DFT results

* amorphous In-Ga-O with In:Ga = 1:2, Ga atom (bonded to 4 O; 3.61 Å from the defect) at interstitial H (charge -1; as H on metal; nearest metals Ga at 1.8 Å, In at 2.0 Å, In at 2.1 Å, Ga at 3.0 Å and Ga at 3.6 Å): HSE06 on r2SCAN geometries (remark: such values missed their lab check; a learned potential made the glass; usually not the lowest form at this charge) ⁷¹Ga quadrupole coupling constant (C_Q) -16.7 MHz
* amorphous In-Ga oxide (In:Ga = 1:5), Ga atom (bonded to 4 O; 3.27 Å from the defect) at interstitial H (charge -1; as H on metal; nearest metals Ga at 1.6 Å, In at 2.3 Å, Ga at 3.0 Å, In at 3.1 Å and Ga at 3.2 Å): HSE06 on r2SCAN geometries (remark: such values missed their lab check; a learned potential made the glass; usually not the lowest form at this charge; the sign means little, as η is near 1) ⁷¹Ga quadrupole coupling constant (C_Q) 13.9 MHz
* amorphous Ga-Zn-O with Ga:Zn = 2:1, Ga atom (bonded to 4 O; 3.37 Å from the defect) at interstitial H (charge -1; as H on metal; nearest metals Zn at 1.7 Å, Ga at 1.7 Å, Ga at 2.8 Å, Ga at 3.0 Å and Ga at 3.4 Å): HSE06 on r2SCAN geometries (remark: such values missed their lab check; a learned potential made the glass; usually not the lowest form at this charge) ⁷¹Ga quadrupole coupling constant (C_Q) 7.6 MHz
* In-Ga-Zn oxide (amorphous, 1:4:1 metal atomic ratio), Ga atom (bonded to 5 O; 3.33 Å from the defect) at an O vacancy holding two H (charge 0; as two H on metals; the missing O was bonded to 3 Ga and 1 Zn; nearest metals Ga at 1.7 Å, Ga at 2.0 Å, Ga at 2.4 Å, Zn at 2.7 Å and Ga at 3.5 Å): HSE06 on r2SCAN geometries (remark: such values missed their lab check; a learned potential made the glass) ⁷¹Ga quadrupole coupling constant (C_Q) -20.9 MHz